DFT results

Q: What does DFT-HSE06 give for a defect pair of a substitutional N impurity at the O site and a substitutional Zr impurity at the Hf site (NO–ZrHf) in ferroelectric orthorhombic hafnium oxide (charge 0, spin 1/2, on the O site with 3 Hf at a mean 2.10 Å, about C1 symmetry, nucleus: O with 4 Hf at 2.13 to 2.24 Å, 2.78 Å from the atom with the most spin) (remark: the electron may be partly the host's own)?
A: The net p spin on the atom (in its PAW sphere) is 0.019 electrons.